{"formula": "3C-SiC", "case": "Mn atom occupying a Si lattice site, 3C polytype, charge 0, spin 3/2, about Cs symmetry, nucleus: Si with 4 C at 1.88 to 1.89 Å, 3.09 Å from the atom with the most spin, mean of 2 alike, the lower in isotropic coupling's size of 2 such", "xc": "HSE06", "atomic spin population (Voronoi partitioning) [electrons]": 0.008, "PAW-sphere s spin population of the atom [electrons]": 0.004, "atomic p spin population ρp (PAW sphere) [electrons]": 0.006, "d-orbital spin population in the atom's PAW sphere [electrons]": -0.003}
{"formula": "monoclinic HfO2", "sg": "P2_1/c", "case": "native O interstitial paired with a Sn atom occupying a Hf lattice site, charge -1, spin 1/2, about C1 symmetry, nucleus: Sn with 7 O at 2.03 to 2.29 Å, part of the defect, 3.62 Å from the atom with the most spin", "xc": "HSE06", "remark": "this charge is never the stable one", "atomic spin population (Voronoi partitioning) [electrons]": 0.000}